{"compound": "gaseous NbFCl2", "system": "name: dichlorofluoroniobium", "method": "binary-encounter-Bethe (BEB) theory on G0W0 levels//ωB97X-D3(BJ)", "remark": "not checked against measurements", "Maxwellian electron-impact ionization rate coefficient at Te = 2 eV [m³/s]": 3.7e-16, "Maxwellian electron-impact ionization rate coefficient at Te = 3 eV [m³/s]": 2.9e-15, "Maxwellian electron-impact ionization rate coefficient at Te = 5 eV [m³/s]": 1.8e-14, "Maxwellian electron-impact ionization rate coefficient at Te = 10 eV [m³/s]": 9.2e-14}
{"compound": "gaseous Pt(PF3)2", "system": "name: bis(trifluorophosphine)platinum", "method": "binary-encounter-Bethe (BEB) theory on G0W0 levels//ωB97X-D3(BJ)", "remark": "not checked against measurements", "Maxwellian electron-impact ionization rate coefficient at Te = 2 eV [m³/s]": 5.6e-16, "Maxwellian electron-impact ionization rate coefficient at Te = 3 eV [m³/s]": 3.9e-15, "Maxwellian electron-impact ionization rate coefficient at Te = 5 eV [m³/s]": 2.3e-14, "Maxwellian electron-impact ionization rate coefficient at Te = 10 eV [m³/s]": 1.2e-13}
{"compound": "gaseous RhH2F", "system": "name: fluorodihydridorhodium", "method": "binary-encounter-Bethe (BEB) theory on Hartree-Fock orbitals with an ωB97M-V threshold", "remark": "not checked against measurements; a species has a lower, rearranged form", "Maxwellian electron-impact ionization rate coefficient at Te = 2 eV [m³/s]": 1e-16}
{"compound": "gaseous MoMe6", "system": "name: hexamethylmolybdenum", "method": "binary-encounter-Bethe (BEB) theory on G0W0 levels//ωB97X-D3(BJ)", "remark": "not checked against measurements", "Maxwellian electron-impact ionization rate coefficient at Te = 2 eV [m³/s]": 9.2e-16, "Maxwellian electron-impact ionization rate coefficient at Te = 3 eV [m³/s]": 6.9e-15, "Maxwellian electron-impact ionization rate coefficient at Te = 5 eV [m³/s]": 4.2e-14, "Maxwellian electron-impact ionization rate coefficient at Te = 10 eV [m³/s]": 2.1e-13}
{"compound": "gaseous SnH(OH)3", "system": "name: hydridotrihydroxotin", "method": "binary-encounter-Bethe (BEB) theory on G0W0 levels//ωB97X-D3(BJ)", "remark": "not checked against measurements", "Maxwellian electron-impact ionization rate coefficient at Te = 2 eV [m³/s]": 1.2e-16, "Maxwellian electron-impact ionization rate coefficient at Te = 3 eV [m³/s]": 1.3e-15, "Maxwellian electron-impact ionization rate coefficient at Te = 5 eV [m³/s]": 1e-14, "Maxwellian electron-impact ionization rate coefficient at Te = 10 eV [m³/s]": 6e-14}
{"compound": "gaseous FeCpMe(CO)", "system": "name: carbonyl(cyclopentadienyl)(methyl)iron", "method": "binary-encounter-Bethe (BEB) theory on G0W0 levels//ωB97X-D3(BJ)", "remark": "not checked against measurements", "Maxwellian electron-impact ionization rate coefficient at Te = 2 eV [m³/s]": 8.4e-16, "Maxwellian electron-impact ionization rate coefficient at Te = 3 eV [m³/s]": 5.5e-15, "Maxwellian electron-impact ionization rate coefficient at Te = 5 eV [m³/s]": 3.1e-14, "Maxwellian electron-impact ionization rate coefficient at Te = 10 eV [m³/s]": 1.5e-13}
{"compound": "gaseous (SiH3)2O", "system": "name: disiloxane", "method": "binary-encounter-Bethe (BEB) theory on G0W0 levels//ωB97X-D3(BJ)", "remark": "not checked against measurements", "Maxwellian electron-impact ionization rate coefficient at Te = 2 eV [m³/s]": 1.4e-16, "Maxwellian electron-impact ionization rate coefficient at Te = 3 eV [m³/s]": 1.5e-15, "Maxwellian electron-impact ionization rate coefficient at Te = 5 eV [m³/s]": 1.2e-14, "Maxwellian electron-impact ionization rate coefficient at Te = 10 eV [m³/s]": 6.7e-14}
{"compound": "gaseous AsO2I", "system": "name: iododioxoarsenic", "method": "binary-encounter-Bethe (BEB) theory on G0W0 levels//ωB97X-D3(BJ)", "remark": "not checked against measurements", "Maxwellian electron-impact ionization rate coefficient at Te = 2 eV [m³/s]": 2.1e-16, "Maxwellian electron-impact ionization rate coefficient at Te = 3 eV [m³/s]": 2e-15, "Maxwellian electron-impact ionization rate coefficient at Te = 5 eV [m³/s]": 1.4e-14, "Maxwellian electron-impact ionization rate coefficient at Te = 10 eV [m³/s]": 7.5e-14}
{"compound": "gaseous Si(nPr)(OMe)3", "system": "name: trimethoxy(propyl)silane", "method": "binary-encounter-Bethe (BEB) theory on G0W0 levels//ωB97X-D3(BJ)", "remark": "not checked against measurements", "Maxwellian electron-impact ionization rate coefficient at Te = 2 eV [m³/s]": 3.9e-16, "Maxwellian electron-impact ionization rate coefficient at Te = 3 eV [m³/s]": 3.8e-15, "Maxwellian electron-impact ionization rate coefficient at Te = 5 eV [m³/s]": 2.8e-14, "Maxwellian electron-impact ionization rate coefficient at Te = 10 eV [m³/s]": 1.6e-13}
{"compound": "gaseous BiMe2", "system": "name: dimethylbismuth", "method": "binary-encounter-Bethe (BEB) theory on G0W0 levels//ωB97X-D3(BJ)", "remark": "not checked against measurements", "Maxwellian electron-impact ionization rate coefficient at Te = 2 eV [m³/s]": 9.3e-16, "Maxwellian electron-impact ionization rate coefficient at Te = 3 eV [m³/s]": 5.3e-15, "Maxwellian electron-impact ionization rate coefficient at Te = 5 eV [m³/s]": 2.6e-14, "Maxwellian electron-impact ionization rate coefficient at Te = 10 eV [m³/s]": 1.1e-13}
{"compound": "gaseous Ti(NH2)3", "system": "name: triamidotitanium", "method": "binary-encounter-Bethe (BEB) theory on Hartree-Fock orbitals with an ωB97M-V threshold", "remark": "not checked against measurements", "Maxwellian electron-impact ionization rate coefficient at Te = 2 eV [m³/s]": 5.4e-16, "Maxwellian electron-impact ionization rate coefficient at Te = 3 eV [m³/s]": 3.3e-15, "Maxwellian electron-impact ionization rate coefficient at Te = 5 eV [m³/s]": 1.8e-14, "Maxwellian electron-impact ionization rate coefficient at Te = 10 eV [m³/s]": 8.4e-14}
{"compound": "gaseous V(OMe)3", "system": "name: trimethoxovanadium", "method": "binary-encounter-Bethe (BEB) theory on G0W0 levels//ωB97X-D3(BJ)", "remark": "not checked against measurements", "Maxwellian electron-impact ionization rate coefficient at Te = 2 eV [m³/s]": 5.2e-16, "Maxwellian electron-impact ionization rate coefficient at Te = 3 eV [m³/s]": 3.9e-15, "Maxwellian electron-impact ionization rate coefficient at Te = 5 eV [m³/s]": 2.4e-14, "Maxwellian electron-impact ionization rate coefficient at Te = 10 eV [m³/s]": 1.3e-13}
{"compound": "gaseous GeH2(NCMe)", "system": "name: (acetonitrile)dihydridogermanium", "method": "binary-encounter-Bethe (BEB) theory on G0W0 levels//ωB97X-D3(BJ)", "remark": "not checked against measurements", "Maxwellian electron-impact ionization rate coefficient at Te = 2 eV [m³/s]": 1e-15, "Maxwellian electron-impact ionization rate coefficient at Te = 3 eV [m³/s]": 5.6e-15, "Maxwellian electron-impact ionization rate coefficient at Te = 5 eV [m³/s]": 2.6e-14, "Maxwellian electron-impact ionization rate coefficient at Te = 10 eV [m³/s]": 1e-13}
{"compound": "gaseous Mg(OH)(OtBu)", "system": "name: (tert-butoxo)(hydroxo)magnesium", "method": "binary-encounter-Bethe (BEB) theory on G0W0 levels//ωB97X-D3(BJ)", "remark": "not checked against measurements", "Maxwellian electron-impact ionization rate coefficient at Te = 2 eV [m³/s]": 4.2e-16, "Maxwellian electron-impact ionization rate coefficient at Te = 3 eV [m³/s]": 3.6e-15, "Maxwellian electron-impact ionization rate coefficient at Te = 5 eV [m³/s]": 2.4e-14, "Maxwellian electron-impact ionization rate coefficient at Te = 10 eV [m³/s]": 1.3e-13}
{"compound": "gaseous C2H2", "system": "name: acetylene", "method": "binary-encounter-Bethe (BEB) theory on G0W0 levels//ωB97X-D3(BJ)", "remark": "not checked against measurements", "Maxwellian electron-impact ionization rate coefficient at Te = 2 eV [m³/s]": 9.5e-17, "Maxwellian electron-impact ionization rate coefficient at Te = 3 eV [m³/s]": 8.6e-16, "Maxwellian electron-impact ionization rate coefficient at Te = 5 eV [m³/s]": 5.9e-15, "Maxwellian electron-impact ionization rate coefficient at Te = 10 eV [m³/s]": 3.1e-14}
{"compound": "gaseous Sn(dmamp)2", "system": "name: bis(1-dimethylamino-2-methyl-2-propoxo)tin", "method": "binary-encounter-Bethe (BEB) theory on G0W0 levels//ωB97X-D3(BJ)", "remark": "not checked against measurements", "Maxwellian electron-impact ionization rate coefficient at Te = 2 eV [m³/s]": 1.8e-15, "Maxwellian electron-impact ionization rate coefficient at Te = 3 eV [m³/s]": 1.2e-14, "Maxwellian electron-impact ionization rate coefficient at Te = 5 eV [m³/s]": 7e-14, "Maxwellian electron-impact ionization rate coefficient at Te = 10 eV [m³/s]": 3.5e-13}
{"compound": "gaseous InFBr", "system": "name: bromofluoroindium", "method": "binary-encounter-Bethe (BEB) theory on G0W0 levels//ωB97X-D3(BJ)", "remark": "not checked against measurements", "Maxwellian electron-impact ionization rate coefficient at Te = 2 eV [m³/s]": 2.8e-16, "Maxwellian electron-impact ionization rate coefficient at Te = 3 eV [m³/s]": 2.2e-15, "Maxwellian electron-impact ionization rate coefficient at Te = 5 eV [m³/s]": 1.4e-14, "Maxwellian electron-impact ionization rate coefficient at Te = 10 eV [m³/s]": 6.8e-14}
{"compound": "gaseous ZrF4(CO)", "system": "name: carbonyltetrafluorozirconium", "method": "binary-encounter-Bethe (BEB) theory on G0W0 levels//ωB97X-D3(BJ)", "remark": "not checked against measurements", "Maxwellian electron-impact ionization rate coefficient at Te = 2 eV [m³/s]": 3e-17, "Maxwellian electron-impact ionization rate coefficient at Te = 3 eV [m³/s]": 5.2e-16, "Maxwellian electron-impact ionization rate coefficient at Te = 5 eV [m³/s]": 6e-15, "Maxwellian electron-impact ionization rate coefficient at Te = 10 eV [m³/s]": 4.7e-14}
{"compound": "gaseous Zn(NiPr2)", "system": "name: (diisopropylamido)zinc", "method": "binary-encounter-Bethe (BEB) theory on G0W0 levels//ωB97X-D3(BJ)", "remark": "not checked against measurements", "Maxwellian electron-impact ionization rate coefficient at Te = 2 eV [m³/s]": 1.1e-15, "Maxwellian electron-impact ionization rate coefficient at Te = 3 eV [m³/s]": 6.4e-15, "Maxwellian electron-impact ionization rate coefficient at Te = 5 eV [m³/s]": 3.5e-14, "Maxwellian electron-impact ionization rate coefficient at Te = 10 eV [m³/s]": 1.7e-13}
{"compound": "gaseous HfCl3(dmp)", "system": "name: trichloro(3-dimethylaminopropyl)hafnium", "method": "binary-encounter-Bethe (BEB) theory on G0W0 levels//ωB97X-D3(BJ)", "remark": "not checked against measurements", "Maxwellian electron-impact ionization rate coefficient at Te = 2 eV [m³/s]": 6.7e-16, "Maxwellian electron-impact ionization rate coefficient at Te = 3 eV [m³/s]": 6e-15, "Maxwellian electron-impact ionization rate coefficient at Te = 5 eV [m³/s]": 4.2e-14, "Maxwellian electron-impact ionization rate coefficient at Te = 10 eV [m³/s]": 2.2e-13}
{"compound": "gaseous Ta(NH2)", "system": "name: amidotantalum", "method": "binary-encounter-Bethe (BEB) theory on G0W0 levels//ωB97X-D3(BJ)", "remark": "not checked against measurements", "Maxwellian electron-impact ionization rate coefficient at Te = 2 eV [m³/s]": 2.3e-15, "Maxwellian electron-impact ionization rate coefficient at Te = 3 eV [m³/s]": 9.8e-15, "Maxwellian electron-impact ionization rate coefficient at Te = 5 eV [m³/s]": 3.6e-14, "Maxwellian electron-impact ionization rate coefficient at Te = 10 eV [m³/s]": 1.2e-13}
{"compound": "gaseous MoCp(CO)2(NO)", "system": "name: dicarbonyl(cyclopentadienyl)(nitrosyl)molybdenum", "method": "binary-encounter-Bethe (BEB) theory on G0W0 levels//ωB97X-D3(BJ)", "remark": "not checked against measurements", "Maxwellian electron-impact ionization rate coefficient at Te = 2 eV [m³/s]": 1.2e-15, "Maxwellian electron-impact ionization rate coefficient at Te = 3 eV [m³/s]": 7.4e-15, "Maxwellian electron-impact ionization rate coefficient at Te = 5 eV [m³/s]": 4e-14, "Maxwellian electron-impact ionization rate coefficient at Te = 10 eV [m³/s]": 1.9e-13}
{"compound": "gaseous SnCl(NMe2)", "system": "name: chloro(dimethylamido)tin", "method": "binary-encounter-Bethe (BEB) theory on G0W0 levels//ωB97X-D3(BJ)", "remark": "not checked against measurements", "Maxwellian electron-impact ionization rate coefficient at Te = 2 eV [m³/s]": 6.4e-16, "Maxwellian electron-impact ionization rate coefficient at Te = 3 eV [m³/s]": 4.6e-15, "Maxwellian electron-impact ionization rate coefficient at Te = 5 eV [m³/s]": 2.7e-14, "Maxwellian electron-impact ionization rate coefficient at Te = 10 eV [m³/s]": 1.3e-13}
{"compound": "gaseous TiCl(NH2)2", "system": "name: diamidochlorotitanium", "method": "binary-encounter-Bethe (BEB) theory on Hartree-Fock orbitals with an ωB97M-V threshold", "remark": "not checked against measurements", "Maxwellian electron-impact ionization rate coefficient at Te = 2 eV [m³/s]": 3.5e-16, "Maxwellian electron-impact ionization rate coefficient at Te = 3 eV [m³/s]": 2.6e-15, "Maxwellian electron-impact ionization rate coefficient at Te = 5 eV [m³/s]": 1.6e-14}